Calculated properties

Q: What does SevenNet-l3i5 (machine-learned potential) give for the manganese silicide MnSi (space group Pm-3m)?
A: The energy relative to the P213 phase is 83.41 meV/atom.